Calculated properties

1. C15b Laves phase MgCu₄Sn: revTPSS computed Eg 0.0 eV
2. spinel Co₃S₄, ε_biax = -2% in the (001) plane: DFT-PBE computed Eg 0.0 eV
3. tetragonal ordered In₀.₆Ga₀.₄P in #119, [100] axis strained by +2.4%, remaining dimensions unchanged: HSE03 computed Eg 1.1 eV
4. VNbS4 in P-6m2, -1.2% biaxial strain in the (0001) plane: vdW-DF-cx computed Eg 0.0 eV
5. monoclinic IrPtSi₂ in #11, ε_biax = +1.5% in the (001) plane, all other strains zero: revTPSS computed Eg 0.0 eV
6. cubic Mn₂CoNi in #225, 6 GPa: DFT-PBEsol computed Eg 0.0 eV
7. WTe₂, 2D slab: DFT-PBEsol computed Eg 1.2 eV
8. monoclinic PbMg₅S₃Se₃ in #8, 2 GPa: MS2 computed Eg 2.3 eV